Computed values

At the SevenNet-0 (machine-learned potential) level, the scandium gallium aluminum nitride ScGa₂AlN₄ (#25) shows a modulus of rigidity (Hill average) of 72.16 GPa, a Young's modulus E in the Hill approximation of 189.2 GPa, a Poisson's ratio (Voigt–Reuss–Hill average) of 0.311, a longitudinal sound velocity vl (polycrystalline) of 7.572 km s⁻¹, a S-wave velocity of the polycrystalline material of 3.968 km s⁻¹ and a Debye temperature derived from elastic moduli of 575.4 K.
At the MN12-L level, TaTiB4 (Pmmm) (1 + 1 superlattice) shows a calculated bandgap energy of 0.00 eV.
According to hybrid DFT (HSE06), intermetallic BaMgAl (#139) (+1% uniaxial deformation along [110]) (remark: without LO-TO splitting) has an ω_max(Γ) of 283 cm-1.
At the hybrid DFT (HSE06) level, Ga2Al3P4As (Imm2) (at 4 GPa) shows a cell length a of 3.844 Å, a b of 3.845 Å, a lattice parameter c of 27.16 Å, a D_calc of 3.468 g/cm^3, an average nearest-neighbor distance of 2.347 Å and a d_min(P–first shell) of 2.340 Å.